{"formula": "elementary step SiH2F* + * → SiHF* + H* on Ru(0001)", "xc": "r2SCAN+rVV10//rev-vdW-DF2", "remark": "the same calculation in rev-vdW-DF2 missed its lab check", "activation energy from the adsorbed reactant [eV]": 0.02}
{"formula": "SF4 adsorbed on bare NiSi(010), in the setting Pnma, whose b is the shortest axis", "case": "coverage 0.89 per nm², intact", "xc": "r2SCAN+rVV10", "remark": "the thin slab distorts; the surface is metastable, as it has a lower form; at best metastable, as a reacted form is lower in r2SCAN+rVV10", "adsorption-induced deformation energy of the surface [eV]": 0.20, "adsorbate distortion energy [eV]": 0.72, "interaction energy between the deformed adsorbate and the deformed surface [eV]": -2.29, "Ec^nl contribution to E_ads [eV]": -0.34, "change in zero-point energy upon adsorption [eV]": 0.00, "ω_max of the adsorbate (harmonic) [cm⁻¹]": 698}
{"formula": "amorphous Si44N62H26 (a model of SiN:H at 20 at.% H concentration)", "case": "one He atom", "xc": "transition-state theory on rev-vdW-DF2 on r2SCAN+rVV10 geometries", "remark": "not checked against measurements; the glass is a bond-switching model; uncertain by an order of magnitude or more; a real film may be far more permeable", "lg P at 25 °C (permeability P in mol/(m·s·Pa), dilute permeant, median over 5 cells)": -26.1, "lg P at 200 °C (permeability P in mol/(m·s·Pa), dilute permeant, median over 5 cells)": -21.4, "lg P at 400 °C (permeability P in mol/(m·s·Pa), dilute permeant, median over 5 cells)": -19.0}
{"formula": "a (110) superlattice of rock-salt MgO and CaO", "case": "3 and 1 cation planes in turn, stress-free, space group Pmmm, pseudocubic axes a ≤ b, single domain at 0 K and fixed strain", "xc": "LDA", "remark": "not checked against measurements; r2SCAN+rVV10 misses the rise in permittivity seen in real (Be,Mg)O films", "avg. static dielectric constant κ": 15.0, "cross-plane static dielectric constant κ": 12.4, "static dielectric constant ε0 in the a direction": 14.0, "static εr along b": 14.0, "static relative permittivity along the c axis": 17.1}
{"formula": "Br on Se's site in free-standing monolayer 2H-WSe2", "xc": "HSE06", "remark": "a lower bound, as the guest's own compounds aren't counted; not checked against measurements", "formation energy of the neutral defect (W-rich, Br from solid Br) [eV]": 0.96, "formation energy of the neutral defect (Se-rich, Br from solid Br) [eV]": 1.94}
{"formula": "β-Si3N4", "case": "O-Si pair (O_{i}–Si_{N}), charge -3, on the N site with 3 Si at 1.73 to 1.74 Å, atom: O with 3 Si at 1.77 to 1.85 Å and 1 N at 2.23 Å, part of the defect", "xc": "HSE06 ΔSCF on r2SCAN geometries", "remark": "such values missed their lab check", "O 1s XPS chemical shift vs. O on the N site (q = +1) [eV]": -5.31}
{"formula": "Ge-H bond cleavage in Ge(SiH3)2F-H (SiGe cluster model) by aqueous HF2⁻", "case": "explicit solvation by 3 extra waters, 1 molar etchant, direct channel, not via an adduct", "xc": "ωB97M-V/SMD//B3LYP-D4", "remark": "this method missed its lab check; the change with temperature is unreliable; ωB97M-V's barriers for Ge and SiGe are far above those from measured etch rates", "effective activation Gibbs energy at 80 °C (maximum rise above the lowest preceding minimum, reactants included) [kJ mol⁻¹]": 124.1, "log10 k (Eyring, per bond, k in s⁻¹, 80 °C, 1 M etchant)": -5.5}
{"formula": "Sc,Ta-codoped polar orthorhombic ZrO2 (Pca2₁) with 12.5% Sc and 12.5% Ta on the cation sites", "case": "0 GPa, Zr24Sc4Ta4O64 quasirandom supercell, single configuration, single domain, 1-axis on the long axis, 3-axis on the polarization vector as defined from cubic fluorite", "xc": "r2SCAN+rVV10", "e33^clamped-ion [C/m²]": 0.66, "e33 (internal-strain contribution) [C/m²]": -2.31, "clamped-ion elastic stiffness constant c33 [GPa]": 430}